First-principles data

## orthorhombic ordered Rb0.5K0.5C (Pnma, No. 62), (010) surface plane, t_film = 5.7 Å
DFT (PBEsol) results
specific surface energy: 0.25 J/m^2

## orthorhombic CuGdO3 (Pnma, No. 62), (100) surface plane, t_film = 9.4 Å
r2SCAN meta-GGA results
specific surface energy: 1.13 J/m^2

## monoclinic O3TiW (C2/m, No. 12), (100) surface plane, t_film = 5.2 Å
HSE06 hybrid DFT results
remark: doubtful: it includes the strain energy of another functional's geometry
specific surface energy: 1.24 J/m^2

## tetragonal As2Cu2Sr (P4/nmm, No. 129), (100) surface plane, t_film = 4.2 Å
DFT (PBEsol) results
specific surface energy: 0.79 J/m^2

## Ti5MoCu2 (I4/mmm), (100) surface, 6.7 Å film
PET-MAD-S 1.6 (machine-learned potential) results
specific surface energy: 2.15 J/m^2

## orthorhombic IrTi3 (Immm, No. 71), (010) surface plane, t_film = 6.6 Å
DFT (PBEsol) results
specific surface energy: 2.34 J/m^2

## orthorhombic MoPt2 (Immm, No. 71), (110) surface plane, t_film = 11.3 Å
EAM (force field) results
specific surface energy: 2.06 J/m^2

## orthorhombic GeOZr3 (Cmcm, No. 63), (100) surface plane, t_film = 5.3 Å
r2SCAN meta-GGA results
specific surface energy: 1.86 J/m^2

## orthorhombic AuBa3 (Cmcm, No. 63), (110) surface plane, t_film = 8.4 Å
PET-OMAD-S (machine-learned potential) results
specific surface energy: 0.35 J/m^2

## trigonal Br6PbRbTl (P312, No. 149), (11-20) surface plane, t_film = 11.3 Å
r2SCAN meta-GGA results
specific surface energy: 0.11 J/m^2

## monoclinic AlFrPo2 (C2/c, No. 15), (001) surface plane, t_film = 12.3 Å
HSE06 hybrid DFT results
specific surface energy: 0.25 J/m^2

## Ni3InAl2 (P4/mmm), (110) surface, 6.2 Å film
PET-OMat-S (machine-learned potential) results
specific surface energy: 1.25 J/m^2

## hexagonal Au2Sb (P63/mmc, No. 194), (11-20) surface plane, t_film = 6.2 Å
r2SCAN+SOC results
remark: doubtful: it includes the strain energy of another functional's geometry
specific surface energy: 0.77 J/m^2

## MgCu2Zn4 (R-3m), (0001) surface, 18.5 Å film
r2SCAN meta-GGA results
specific surface energy: 1.13 J/m^2

## KHBr2 (I4/mcm), (100) surface, 7.3 Å film
PET-MAD-S 1.6 (machine-learned potential) results
specific surface energy: 0.11 J/m^2

## rhombohedral F6RhSr (R-3m, No. 166), (11-20) surface plane, t_film = 7.2 Å
DFT (PBEsol) results
specific surface energy: 0.16 J/m^2

## orthorhombic Al6Ir5 (Immm, No. 71), (001) surface plane, t_film = 6.3 Å
r2SCAN meta-GGA results
specific surface energy: 1.91 J/m^2

## rhombohedral ordered Cs0.2Rb0.8I (R-3m, No. 166), (11-20) surface plane, t_film = 5.2 Å
DFT (PBEsol) results
specific surface energy: 0.15 J/m^2

## hexagonal NbNi3 (P63/mmc, No. 194), (0001) surface plane, t_film = 8.5 Å
MS-PBEl results
remark: doubtful: it includes the strain energy of another functional's geometry
specific surface energy: 2.27 J/m^2

## cubic RhRuVZn (F-43m, No. 216), (110) surface plane, t_film = 8.4 Å
r2SCAN+SOC results
specific surface energy: 2.49 J/m^2

## orthorhombic GeHfPt (Pnma, No. 62), (001) surface plane, t_film = 11.5 Å
r2SCAN meta-GGA results
specific surface energy: 2.15 J/m^2

## tetragonal Mo2TaTi (P4mm, No. 99), (110) surface plane, t_film = 8.9 Å
EAM (force field) results
specific surface energy: 1.92 J/m^2

## SrAgAl2Si (Imm2), (010) surface, 10.9 Å film
HSE06 hybrid DFT results
remark: doubtful: it includes the strain energy of another functional's geometry
specific surface energy: 0.93 J/m^2

## tetragonal MoNb6Ru (I4/mmm, No. 139), (100) surface plane, t_film = 6.8 Å
r2SCAN meta-GGA results
specific surface energy: 2.60 J/m^2

## MoSi2O6 (C2/c), (001) surface, 4.9 Å film
PET-MAD-S 1.6 (machine-learned potential) results
specific surface energy: 1.93 J/m^2

## triclinic Cl3Rb (P-1, No. 2), (100) surface plane, t_film = 22.0 Å
PET-OMat-S (machine-learned potential) results
specific surface energy: 0.05 J/m^2

## tetragonal SiTiZr (I4/mmm, No. 139), (001) surface plane, t_film = 14.7 Å
r2SCAN+SOC results
specific surface energy: 1.83 J/m^2

## orthorhombic Cs2LiSb (Cmcm, No. 63), (010) surface plane, t_film = 8.7 Å
HISS results
remark: doubtful: it includes the strain energy of another functional's geometry
specific surface energy: 0.27 J/m^2

## KBiTe2 (R-3m), (11-20) surface, 4.5 Å film
HSE12 results
remark: doubtful: it includes the strain energy of another functional's geometry
specific surface energy: 0.17 J/m^2

## MgZnO2 (P4/nmm), (100) surface, 7.5 Å film
rigid-ion Morse (force field) results
specific surface energy: 1.97 J/m^2

## trigonal Ag3CoCu2 (P3m1, No. 156), (11-20) surface plane, t_film = 5.4 Å
DFT (PBEsol) results
specific surface energy: 1.33 J/m^2

## orthorhombic ordered Ni2Ge0.5Si0.5 (Pmn21, No. 31), (100) surface plane, t_film = 5.6 Å
HSE06 hybrid DFT results
remark: doubtful: it includes the strain energy of another functional's geometry
specific surface energy: 1.97 J/m^2